Computed values

RPBE//rev-vdW-DF2 predicts that CHOH on the (321) surface of molybdenum precovered with 9.0 CO species per nm² (surface cell area 1.11 nm²) (remark: the same calculation in rev-vdW-DF2 missed its lab check on clean surfaces; the layer rearranges into a higher form than its reference, and a lower one may exist; the layer has a lower arrangement that the search missed; the search may have missed a lower arrangement of the layer) has a formation energy (against CH4(g), H2O(g) and H2(g)) of 2.24 eV and a change in adsorption energy from the clean surface (positive if weaker) of 0.50 eV.
LAK on r2SCAN geometries predicts that a Ga atom (neighbours O at 1.87, 1.92, 1.96 and 2.02 Å; H at 1.73 Å; nearest metal In at 3.03 Å; 1.73 Å from the defect) at interstitial H (charge -1; as H on metal; nearest metals Ga at 1.7 Å, In at 1.9 Å, In at 2.3 Å, Zn at 3.2 Å and Ga at 3.5 Å) in amorphous In-Ga-Zn oxide (In:Ga:Zn = 3:1:2) (remark: such values missed their lab check; a learned potential made the glass; usually not the lowest form at this charge) has a quadrupole coupling C_Q of ⁷¹Ga of 12.2 MHz and a field-gradient asymmetry η of 0.76.